First-principles data

Within Boltzmann equation in r²SCAN, Zn3Al2S6 (R3) is found to have an off-diagonal fraction κOD/κL at 300 K (BTE, r2SCAN) of 1.11 %, a max/min LTC anisotropy at 300 K (DFT-r2SCAN + BTE) of 1.07, a lattice thermal conductivity along the least conductive direction at 300 K (BTE, r2SCAN) of 10.64 W/m·K, an average phonon linewidth-to-frequency ratio at 300 K from the Boltzmann transport equation with r2SCAN of 1.21 %, an average lattice thermal conductivity at 300 K from the Boltzmann transport equation with r2SCAN of 11.17 W/m·K and a r²SCAN κl,avg at T = 300 K and grain size d = 20 nm of 2.05 W/m·K. Within r²SCAN, the (110) surface of Mn5Sn7 (I4mm) is found to have a surface energy of 0.84 J/m². PbSn₃O₈ (P3₂21) was studied in r²SCAN, where its conduction-band density of states effective mass equals 0.34 m₀, its hole density-of-states effective mass equals 7.56 m₀, its smallest splitting between the lowest and next conduction bands near the conduction band minimum equals 1.19 eV, its m*e along the lightest axis equals 0.31 m₀, its effective electron mass mn* in the direction of largest mass equals 0.38 m₀ and its abs(Ec↑ − Ec↓) equals 0.00 eV. BiScSe (P4/nmm) was studied in r²SCAN, where its modulus of rigidity equals 33 GPa and its modulus of elasticity in tension equals 82 GPa.